Computed values

At the r2SCAN+rVV10 level, the reaction Ge-Ge + H2S → Ge-SH + H-Ge of one molecule with one Ge-Ge bond in glassy GeSe (transition state at a representative Ge–Ge bond (2.72 Å), attacked Ge environment 2 Se + 1 Ge, leaving Ge environment 2 Se + 2 Ge at 114°, 115° and 127° to the bond) (remark: a learned potential made the glass) shows a Bader charge of the attacked Ge of 0.74 e, a Bader charge of the leaving Ge of 0.54 e, a Bader charge of the molecule's S of -0.29 e and a Bader charge of the transferred H of 0.03 e.
According to r2SCAN+rVV10, the reaction Ge-S + NH3 → Ge-NH2 + H-S of one molecule with one Ge-S bond in glassy GeS2 (product of attack on a representative 2.23 Å Ge–S bond, attacked Ge initially coordinated by 4 S, leaving S by 2 Ge at 109° to that bond) (remark: a learned potential made the glass; other bonds change too) has a Bader charge of the attacked Ge of 1.53 e, a Bader charge of the leaving S of -0.30 e, a Bader charge of the molecule's N of -1.36 e and a Bader charge of the transferred H of 0.01 e.
According to r2SCAN+rVV10, the reaction Ge-Se + HBr → Ge-Br + H-Se of one molecule with one Ge-Se bond in glassy GeSe2 (state: before adding the molecule, site: one bond picked for low E_TS, r = 2.5 Å, attacked Ge coordination: 3 Se, leaving Se coordination: 2 Ge at 93° to the bond) (remark: a learned potential made the glass) has a Bader charge of the attacked Ge of 0.70 e and a Bader charge of the leaving Se of -0.56 e.
According to r2SCAN+rVV10, the reaction Ge-O + NH3 → Ge-NH2 + H-O of one molecule with one Ge-O bond in glassy GeO2 (at one 1.76 Å bond picked as typical, with the attacked Ge bonded to O at 1.76, O at 1.76, O at 1.76 and O at 1.77 Å, and the leaving O to 2 Ge at an angle of 126° to the bond, before the molecule comes) (remark: a learned potential made the glass) has a Bader charge of the attacked Ge of 2.48 e and a Bader charge of the leaving O of -1.26 e.